Simulation summary

## gaseous YCl2Br, name: bromodichloroyttrium
binary-encounter-Bethe (BEB) theory on G0W0 levels//ωB97X-D3(BJ) results
remark: not checked against measurements
electron-impact ionization rate coefficient (Maxwellian electrons, kT = 2 eV): 3.9e-16 m³/s
electron-impact ionization rate coefficient (Maxwellian electrons, kT = 3 eV): 3.6e-15 m³/s
electron-impact ionization rate coefficient (Maxwellian electrons, kT = 5 eV): 2.4e-14 m³/s
electron-impact ionization rate coefficient (Maxwellian electrons, kT = 10 eV): 1.2e-13 m³/s